Calculated properties

Compound & Space group & Case & Theory & Remark & Result \\
\hline
Hf2N2S & P63/mmc & - & PBEsol & - & hole mass (harmonic mean over directions) 0.423 m_e; shear modulus (Hill average) 80.45 GPa; Young's modulus (Hill average) 210.7 GPa; elastic constant C11 304.2 GPa; elastic constant C12 172.4 GPa \\
Ca$_{3}$AgAu$_{2}$PSb$_{2}$ & Pm & - & PBEsol & - & formation energy -0.79 eV per atom \\
PdSe & P63/mmc & (10-10) surface, 6.6 Å film & PW91 & doubtful: it includes the strain energy of another functional's geometry & surface energy 0.43 J/m² \\
ζ′-Ag$_{2}$Ga & - & - & r²SCAN & - & density of states within about 0.4 eV of the Fermi level 0.295 states/eV per atom \\